Crystal  Space group  Theory  Formation enthalpy [eV per atom]
tetragonal Ru₂HfZr  #123  r2SCAN+SOC  -0.8
monoclinic Ga₂B₂N₂SbAs  #8  PBEsol  -0.1
monoclinic Nb₃Ta₃As₃SbP₂  #5  HSE06  -0.8
orthorhombic AlVZr₂N₂  #44  r2SCAN  -0.9
TiMoS2Te2  P3m1  r2SCAN+D3(BJ)-ATM  -0.8
H4SnNI3  R3  GAM  -0.6
CaVO3  Cmcm  LDA  -2.9
CsAlSi  P63/mmc  PBEsol  0.0